Calculated properties

crystal  space group  case  theory  E_vac − E_CBM [eV]
Ga3B2NP4  R3m  (11-20) face, 5.2 Å film  hybrid DFT (HSE06)  5.13